{"compound": "Sc2Zn2In", "space_group": "Cmmm", "method": "r2SCAN meta-GGA", "resistivity times mean free path along worst axis [×10⁻¹⁶ Ω m²]": 14.1}
{"compound": "Bi₂Ge₂InPt₇", "space_group": "I4/mmm, #139", "method": "r2SCAN meta-GGA", "resistivity times mean free path along worst axis [×10⁻¹⁶ Ω m²]": 27.1}